DFT results

LuSbI$_{6}$ [C2], ultrathin sheet, 3 monolayers by SCAN+rVV10 => electron affinity χ 3.63 eV
ZnPb3Se4 [Pm-3m] by r²SCAN => shear modulus (VRH average) 28.55 GPa, modulus of elasticity (Hill average) 72.78 GPa, isotropic Poisson ratio (VRH) 0.274, longitudinal sound speed in the polycrystalline material 3.463 km s⁻¹, polycrystalline transverse sound velocity 1.931 km s⁻¹, Debye temperature Θ$_{D}$ from the average sound velocity 212.9 K
LaCoGe$_{3}$(100) [I4mm], 6.5 Å thick film by r²SCAN => specific surface energy 1.07 J m-2
SrRh$_{4}$P$_{3}$ [P4/mmm] by HSE => DOS near E$_{F}$ (about ±0.4 eV) 0.259 states/eV per atom
Sc$_{2}$TiVO$_{6}$ [R3] by GGA-PBEsol (remark: not the ground state) => largest on-site spin moment 1.826 μ_B
PtCuZn3 [C2/c], (001) surface, 4.3 Å film by r²SCAN (remark: doubtful) => DOS near E$_{F}$ (about ±0.2 eV) 0.356 states/eV per atom
Ir$_{8}$Al(001) [I4/mmm], 7.7 Å thick film by TM => WF 5.39 eV
Mg$_{8}$S$_{6}$TeSe [I$\bar{4}$2m] by PET-MAD-S 1.6+D3(BJ) (machine-learned potential) => heat of formation -1.59 eV/atom